Calculated properties

At the r2SCAN with HSE06 band edges level, MnSi on top of GaN(0001) (remark: this method failed its lab check) shows a φBn of 0.75 eV and a φBp of 2.40 eV.
According to r2SCAN+rVV10 with HSE06 band edges, a trigonal CaMg2N2(0001)/rhombohedral RbLuO2(0001) junction has an Ev(CaMg2N2) - Ev(RbLuO2) of -0.57 eV and an Ec(CaMg2N2) - Ec(RbLuO2) of -2.43 eV.
At the r2SCAN+rVV10 level, tetragonal Zr3GeO8(101) covered by hexagonal WB2(0001) (remark: this method failed a lab check: work of separation) shows an ideal work of separation of 2.18 J m-2.
At the r2SCAN+rVV10 level, monoclinic MgV2O6(001) covered by trigonal PtSe2(0001) shows a minimum distance across the interface d_min of 2.97 Å and a potential step due to the interface dipole of -0.33 eV.
According to r2SCAN+rVV10, tetragonal TeO2(100) covered by B2 ThTe(100) (remark: this method failed a lab check: work of separation) has an ideal work of separation of 0.23 J m-2.
At the r2SCAN with HSE06 band edges level, Hf5Si3 on Si(111), with segregated Bi (remark: this method failed its lab check) shows a φBn of 0.46 eV and a φBp of 0.66 eV.
At the r2SCAN level, Cl as an interstitial at the interface of Ti3SiC2(0001) on 4H-SiC(0001) (3.05×10¹⁴ per cm²) (remark: the cell has a built-in field; a lone dopant may differ; an idealized interface; this method failed its lab check on Si and Ge) shows an n-type SBH of 0.73 eV and a p-type Schottky barrier height of 1.87 eV.
At the r2SCAN+rVV10 level, Fddd TiGe2(001) on Pm-3m CsAu(110) (remark: this method failed a lab check: work of separation) shows an ideal work of separation of 0.88 J m-2.
At the r2SCAN+rVV10 with HSE06 band edges level, a rhombohedral Cs2O(0001)/InSe(0001) (P-6m2) junction shows an Ev(Cs2O) - Ev(InSe) of 0.87 eV and an Ec(Cs2O) - Ec(InSe) of 2.04 eV.
At the r2SCAN+rVV10 with HSE06 band edges level, pyrochlore Lu2Sn2O7(110) covered by cubic LaH2(110) (remark: this method failed a lab check: a barrier's change between two metals on one substrate) shows a φBn of 0.70 eV and a φBp of 3.75 eV.
According to r2SCAN, crystalline Re3Ti/a-ZrO2, interfacial oxygen 4.5 nm⁻² (remark: a learned potential made the glass; this method failed its lab check) has a WF_eff of 4.022 eV.
According to r2SCAN+rVV10 with HSE06 band edges, P4mm BaTiO3(110) on P3121 Se(10-10) has an Ev(BaTiO3) - Ev(Se) of -1.47 eV and an Ec(BaTiO3) - Ec(Se) of 0.24 eV.